When triclinic C$_{22}$H$_{22}$Cl$_{2}$CuN$_{2}$O$_{8}$S$_{2}$ (P$\bar{1}$) is calculated with r²SCAN+rVV10, the average Bader volume of N is 12.3 Å^3, the average Bader volume of H is 6.1 Å^3, the average Bader volume of Cu is 10.2 Å^3, the average Bader volume of C is 10.4 Å^3, the average Bader volume of O is 16.5 Å^3 and the average Bader volume of S is 20.1 Å^3.

When hexagonal BaZnSi (P6$_{3}$/mmc) is calculated with r2SCAN, the average Bader volume of Ba is 28.4 Å^3, the average Bader volume of Zn is 21.3 Å^3 and the average Bader volume of Si is 31.0 Å^3.

We ran r2SCAN on trigonal ordered Na$_{0.5}$Li$_{0.5}$TaSe$_{2}$ (P$\bar{3}$m1) and found that its average Bader volume of Na is 9.0 Å^3, its average Bader volume of Li is 3.6 Å^3, its average Bader volume of Ta is 15.1 Å^3 and its average Bader volume of Se is 27.5 Å^3.

We ran r²SCAN+rVV10 on SrBi2Te4 (Cmcm) and found that its average Bader volume of Sr is 21.4 Å^3, its average Bader volume of Bi is 26.4 Å^3 and its average Bader volume of Te is 44.0 Å^3.

We ran r2SCAN on orthorhombic NbIrP (Pnma) and found that its average Bader volume of Nb is 12.9 Å^3, its average Bader volume of Ir is 16.9 Å^3 and its average Bader volume of P is 13.4 Å^3.

When orthorhombic La$_{2}$Zn$_{5}$Si (Cmcm) is calculated with r2SCAN, the average Bader volume of La is 22.6 Å^3, the average Bader volume of Zn is 18.0 Å^3 and the average Bader volume of Si is 26.4 Å^3.

When monoclinic Ti$_{3}$Pt$_{7}$ (C2/m) is calculated with r2SCAN, the average Bader volume of Ti is 8.9 Å^3 and the average Bader volume of Pt is 17.8 Å^3.

When rhombohedral RhIrPt$_{2}$ (R3m) is calculated with r2SCAN, the average Bader volume of Rh is 13.4 Å^3, the average Bader volume of Ir is 14.6 Å^3 and the average Bader volume of Pt is 15.3 Å^3.

We ran r2SCAN on monoclinic Sc$_{5}$Ag (Cm) and found that its average Bader volume of Sc is 19.9 Å^3 and its average Bader volume of Ag is 33.5 Å^3.

When monoclinic C$_{11}$H$_{8}$N$_{4}$ (P2$_{1}$/m) is calculated with r²SCAN+rVV10, the average Bader volume of C is 8.7 Å^3, the average Bader volume of H is 5.9 Å^3 and the average Bader volume of N is 18.9 Å^3.

When monoclinic SrPH (P2$_{1}$/m) is calculated with r2SCAN, the average Bader volume of Sr is 19.8 Å^3, the average Bader volume of P is 35.0 Å^3 and the average Bader volume of H is 8.2 Å^3.

We ran r2SCAN on orthorhombic CaPtGa (Pnma) and found that its average Bader volume of Ca is 13.2 Å^3, its average Bader volume of Pt is 29.1 Å^3 and its average Bader volume of Ga is 17.1 Å^3.